First-principles data

crystal	symmetry	system	theory	result
A15 Nb3Al	Pm-3n	at 4.5 GPa	r2SCAN	density of states N(E) averaged over approximately EF ± 0.2 eV 1.435 states/eV per atom
SnVS4	R3m, #160	-	rev-vdW-DF2	mass density 4.229 g/cm³; mean NN distance 2.495 Å; unit cell dimension a 3.412 Å; c 34.80 Å; mean distance d_avg of the 6 nearest atoms from the Sn site 2.568 Å
orthorhombic perovskite neodymium gallium oxide	-	+3% (001) biaxial strain	PBEsol	total magnetic moment per atom 0.60 μ_B/atom
MgNiGe2	Cmcm, #63	-	PBEsol	lowest Γ-point phonon frequency excluding acoustic modes (imaginary reported as negative) 45.81 cm^-1
Sc4RuRh	I422, #97	under 4 GPa	r2SCAN	volume per atom 19.2 Å^3/atom
TaPd7	I4/mmm, #139	-1.5% (110) biaxial strain	GFN1-xTB (tight binding)	volume per atom 15.0 Å^3/atom
CoAu2In2	P3m1, #156	-	LDA	density of states N(E) averaged over approximately EF ± 0.2 eV 0.778 states/eV per atom; near-EF spin polarization -42.04 %; largest single-site spin moment (m_max) 0.824 μB
Rh8Ni	I4/mmm, #139	-	GFN1-xTB (tight binding)	elastic stiffness coefficient c44 61.69 GPa; Poisson's ratio (Voigt–Reuss–Hill average) 0.346; polycrystalline longitudinal elastic wave velocity vl 4.654 km s⁻¹; polycrystalline transverse sound velocity 2.256 km s⁻¹; Debye temperature from elastic constants 312.9 K
Ru4Si3Ge	R3, #146	-2.4% strain applied along the [1-100] axis	PBEsol	strain energy per atom 7.108 meV per atom; σ (uniaxial, tension positive) -7.233 GPa
RuCo4NiAl2	R-3m	-	r2SCAN	E_form -0.25 eV per atom
UCd2O5	C2/c, #15	+2% (001) biaxial strain	HISS+SOC	calculated VBM–CBM gap 4.45 eV
barium chromate(VI) (BaCrO4)	I4_1/a, #88	-	HSE06	me* 3.34 m₀